{"formula": "rutile TiO2", "sg": "P42/mnm", "case": "Cr on Ti's site, charge +1, spin 1/2, about C1 symmetry, nucleus: Ti with 6 O at 1.90 to 2.01 Å, 2.94 Å from the atom with the most spin", "xc": "HSE", "remark": "hardly checked against measurements for such a metal", "principal ⁴⁷Ti hyperfine value (smallest in size) [MHz]": -7.12, "principal ⁴⁷Ti hyperfine value (middle in size) [MHz]": -7.90, "principal ⁴⁷Ti hyperfine value (largest in size) [MHz]": -9.28, "core-polarization part of the isotropic ⁴⁷Ti hyperfine coupling [MHz]": 0.21}